DFT results

With r²SCAN, we obtain for the zirconium hafnium oxide ZrHfO4 (No. 115) a computed Eg of 4.86 eV. Calculations on TaWCN (Cm) with GGA-PBE yield a volume per atom of 10.8 A^3/atom. Calculations on Li2TaNbO6 (R-3) (+1% biaxial strain in the (0001) plane) with PBE0@PBE yield a computed Eg of 5.46 eV. With GGA-PBEsol, we obtain for PbSn4Se5 (I4/mmm) (+1.5% uniaxial strain along [100]) (remark: doubtful: the k-mesh, or the interpolation on it, may be too coarse) an avg. NN distance rNN of 2.962 angstrom and a shortest Se–X distance (X in the first shell) of 2.946 angstrom. With GGA-PBEsol, we obtain for a sheet of GeBi2SeTe3 an avg. NN distance rNN of 2.952 angstrom, a thickness between the outermost atoms of 11.03 angstrom, a lattice constant a of 4.199 angstrom and a Bi-site bond length averaged over the 6 nearest neighbours of 3.121 angstrom. With GGA-PBE, we obtain for the lanthanum ruthenium silicide LaRu2Si2 (No. 139) a volume per atom of 18.1 A^3/atom. With PET-MAD-S 1.6 (machine-learned potential), we obtain for NaMgP (P63mc) (+1.5% biaxial strain in the (0001) plane) an E_strain of 4.273 meV/atom and a half-trace of the in-plane stress tensor (compression negative) of 1.775 GPa. Calculations on NiTa2O6 (P42/mnm) (spins ferromagnetic) with LDA (VWN) yield a computed Eg of 0.47 eV. Calculations on intermetallic AlCu (No. 123) (-2.25% [110] uniaxial strain) with GGA-PBE (remark: without LO-TO splitting) yield a highest phonon wavenumber at q = 0 (without LO–TO splitting) of 259 cm-1. Calculations on ThCr2Si2-type BaPd2As2 (I4/mmm) with rSCAN yield a volume per atom of 21.4 A^3/atom. With GGA-PBEsol, we obtain for the aluminum sulfide Al2S3 (No. 9) (keeping the Ga2S3 lattice) (remark: without LO-TO splitting) a highest phonon wavenumber at q = 0 (without LO–TO splitting) of 497 cm-1. With HSE06@PBE, we obtain for S3 Se5 Sn4 (No. 8) a computed Eg of 1.03 eV. Calculations on the hafnium zirconium niobium oxide HfZr2NbO8 (No. 115) (biaxially strained by +0.75% in the (001) plane) with GGA-PBE yield a volume per atom of 11.4 A^3/atom. With GW (G0W0@PBE), we obtain for the indium gallium aluminum oxide In2GaAlO6 (No. 146) a computed lowest direct bandgap of 3.895 eV. Calculations on Bi1 Sb3 Sn2 Te8 (No. 8) (biaxially strained by -1.5% in the (100) plane) with rev-vdW-DF2 yield a volume per atom of 32.6 A^3/atom. With LDA, we obtain for C1 Nb1 Si1 Ta1 (No. 160) a D(E) averaged from about 0.2 eV below to about 0.2 eV above EF of 0.680 states/eV per atom and an average Fermi velocity of 4.925 10⁵ m/s.